Computed values

Q: What does DFT (PBEsol) give for Fe_Zn in ZnO (q = +1, 5 unpaired spins)?
A: The distance between Fe and its 4 nearest O neighbours is 1.90 angstrom and the k_stretch(Fe–O) for the 4 nearest O atoms is 9.3 eV/Å².

Task: estimate the HSE06 hybrid DFT result for Fe_i in alpha-Al2O3 [R-3c] (q = +2).
Answer: distance between Fe and its 6 nearest O neighbours 1.94 angstrom, k_stretch(Fe–O) for the 6 nearest O atoms 11.2 eV/Å², distance between Fe and its 2 nearest Al neighbours 2.22 angstrom and k_stretch(Fe–Al) for the 2 nearest Al atoms 9.8 eV/Å²

Task: estimate the HSE06 hybrid DFT result for Fe_Ga in GaInZnO4 [R3m] (ordered model, q = +1, spin moment 4 μ_B).
Answer: shortest Fe–O interatomic distance 1.85 angstrom, Fe–O stretching force constant for the nearest O atom 8.4 eV/Å², Fe–O distance to the 2nd nearest O atom 1.88 angstrom, radial Fe–O force constant k_r (2nd closest neighbouring O atom) 6.5 eV/Å², distance from Fe to each of its 3rd to 5th closest O neighbors 1.88 angstrom and k_stretch(Fe–O) for the 3rd–5th nearest O 7.0 eV/Å²

Task: estimate the DFT (PBEsol) result for Fe_i in bixbyite In2O3 (q = +2, 4 unpaired spins).
Answer: distance between Fe and its 3 nearest O neighbours 1.90 angstrom and shortest Fe–In interatomic distance 2.49 angstrom